DFT results

Task: estimate the PBEsol result for the Co-Cu-Al compound Co₅CuAl₆ in No. 65.
Answer: mean atomic volume 11.5 Å³ per atom